{"compound": "Sc4IrCuZn2", "space_group": "#166", "system": "zirconium dopant on a scandium site (Zr_{Sc}) (next to 1 Cu, 3 Ir and 4 Zn), 1 in 16", "method": "DFT (r2SCAN)", "remark": "doubtful: the average over energy may be far from the value at the Fermi level itself, and can even change the other way", "DOS within ~0.4 eV of E_F [states/eV per atom]": 0.578}